Calculated properties

According to HSE06 (relaxed in HSE06), fluorine interstitial (F_i) in a-In-Ga-Zn-O with In:Ga:Zn = 1:4:1 (site of a twofold-coordinated fluoride anion at charge -1, F–Ga and F–In distances of 1.91 and 2.20 Å respectively, Fermi energy at the conduction band edge, with respect to ½F2) (remark: a learned potential made the glass; not checked against measurements; one site in one model) has an E^f (q = -1) of -2.88 eV.
At the r2SCAN with HSE06 band edges level, Ba on Zr's site in monoclinic ZrO2 (P21/c) (with the pure elements as reservoirs) (remark: not converged with the cell's size; not checked against measurements) shows a formation energy with the Fermi level at midgap of 6.62 eV and a favoured charge state with the Fermi energy at the middle of the band gap of -2 e.